Simulation summary

compound & space group & case & observed & theory & remark & result \\
\hline
BaPbHf2O6 & Fm-3m, No. 225 & - & - & DFT-LDA & doubtful & hole mass (harmonic mean over directions) 1.449 m_e \\
zinc-blende CdTe & F-43m & - & hole mass = 0.72 m_e, shear modulus = 13.9 GPa (polycrystal), Young's modulus = 37.3 GPa, C11 = 53.5 GPa (cubic), C12 = 36.5 GPa (cubic, single crystal, 300 K, ultrasonic or resonance frequency) & DFT-LDA & - & hole mass (harmonic mean over directions) 0.123 m_e; shear modulus (Hill average) 15.09 GPa; Young's modulus (Hill average) 40.96 GPa; elastic constant C11 59.93 GPa; elastic constant C12 41.82 GPa \\
Zn2HfZrN4 & P2/m, No. 10 & - & - & TASK & doubtful & hole mass (harmonic mean over directions) 0.572 m_e \\
wurtz-stannite MgCu2SiSe4 & - & - & - & r2SCAN meta-GGA & - & hole mass (harmonic mean over directions) 0.534 m_e \\
C6H10INO2 & P-1, No. 2 & - & - & r2SCAN+D3(BJ) & - & hole mass (harmonic mean over directions) 3.158 m_e \\
CuAgSbO3 & Pc & at 2.5 GPa & - & DFT (PBEsol) & - & hole mass (harmonic mean over directions) 3.232 m_e \\
C5H5ClIAs & P21/m, No. 11 & at 3 GPa & - & PBEsol+D3(BJ) & - & hole mass (harmonic mean over directions) 1.243 m_e \\
Cs2SrF4 & I4/mmm & - & - & mBEEF & doubtful & hole mass (harmonic mean over directions) 6.834 m_e \\
monoclinic benzene (C6H6) & - & +1.5% biaxial strain in the (001) plane & - & r2SCAN+D3(BJ) & doubtful & hole mass (harmonic mean over directions) 2.549 m_e \\
LiCdBN2 & I-4m2, No. 119 & - & - & r2SCAN+rVV10 & - & hole mass (harmonic mean over directions) 0.893 m_e \\
MgGeP2 (magnesium germanium diphosphide) & I-42d, No. 122 & +1% biaxial strain in the (001) plane & - & r2SCAN meta-GGA & - & hole mass (harmonic mean over directions) 0.301 m_e; median energy of the optical transitions 4.671 eV; energy relative to the unstrained cell 1.119 meV/atom; mean in-plane stress, positive in tension 0.829 GPa \\
CdGa4S7 & C2/c, No. 15 & - & - & DFT (PBEsol) & doubtful & hole mass (harmonic mean over directions) 0.729 m_e \\
C10H7Bi3 & P-1, No. 2 & on the lattice of C10H7Sb3 & - & rVV10 & doubtful & hole mass (harmonic mean over directions) 0.592 m_e \\
MgCd3SSe3 & P3m1, No. 156 & -3% biaxial strain in the (0001) plane & - & r2SCAN+rVV10 & - & hole mass (harmonic mean over directions) 0.364 m_e; energy relative to the unstrained cell 14.06 meV/atom; mean in-plane stress, positive in tension -2.712 GPa \\
CO2-III & Cmce & at 2 GPa & - & HSE06+D3 & doubtful: two programs disagree under rVV10 & hole mass (harmonic mean over directions) 2.411 m_e \\
TaVO5 & Pmc21, No. 26 & - & - & DFT-LDA & doubtful & hole mass (harmonic mean over directions) 6.517 m_e \\